Zr4CuP (space group No. 97) / r2SCAN / volume 18.8 Å³ per atom